{"formula": "ordered ZnGa0.5Al0.5", "sg": "Pmma", "xc": "HSE06", "remark": "doubtful: it includes the strain energy of another functional's geometry", "ΔEf [eV atom⁻¹]": 0.1}
{"formula": "Ni2CuSn", "sg": "P4/mmm", "xc": "HSE06", "remark": "doubtful: it includes the strain energy of another functional's geometry", "ΔEf [eV atom⁻¹]": -0.2}
{"formula": "IrPtNi3Al5", "sg": "P4mm", "xc": "rSCAN", "remark": "doubtful: it includes the strain energy of another functional's geometry", "ΔEf [eV atom⁻¹]": -0.8}
{"formula": "AlB2N3", "sg": "P63/m", "xc": "RPA@r2SCAN", "ΔEf [eV atom⁻¹]": -1.1}
{"formula": "YAgGa", "sg": "C2/m", "xc": "r²SCAN", "ΔEf [eV atom⁻¹]": -0.6}
{"formula": "Y2Ag4In3", "sg": "P-3m1", "xc": "r²SCAN", "ΔEf [eV atom⁻¹]": -0.3}
{"formula": "NiAu5In4", "sg": "C2/m", "xc": "HSE06", "ΔEf [eV atom⁻¹]": -0.2}
{"formula": "nickel indium sulfide", "sg": "I-4", "xc": "r²SCAN", "remark": "doubtful: it includes the strain energy of another functional's geometry", "ΔEf [eV atom⁻¹]": -0.6}
{"formula": "K2CdSnCl6", "sg": "R3", "xc": "HSE06", "ΔEf [eV atom⁻¹]": -1.5}
{"formula": "Y2PbC", "sg": "P63/mmc", "xc": "PBEsol", "ΔEf [eV atom⁻¹]": -0.6}
{"formula": "MgLaFe2Sb2", "sg": "P-3m1", "xc": "PET-OMat-S (machine-learned potential)", "ΔEf [eV atom⁻¹]": -0.3}
{"formula": "SnGe5Se5Te", "sg": "P2/m", "xc": "PBEsol", "ΔEf [eV atom⁻¹]": -0.2}
{"formula": "CoSnH6", "sg": "R-3", "xc": "vdW-DF-cx", "remark": "doubtful: it includes the strain energy of another functional's geometry", "ΔEf [eV atom⁻¹]": 0.2}
{"formula": "AuInO2", "sg": "R-3m", "xc": "SevenNet-l3i5 (machine-learned potential)", "ΔEf [eV atom⁻¹]": -1.0}
{"formula": "Ag5Pd5Sn2", "sg": "Pmmm", "xc": "MS-B86bl", "remark": "doubtful: it includes the strain energy of another functional's geometry", "ΔEf [eV atom⁻¹]": -0.2}
{"formula": "V7Sn", "sg": "I4/mmm", "xc": "MACE-MPA-0 (machine-learned potential)", "ΔEf [eV atom⁻¹]": 0.0}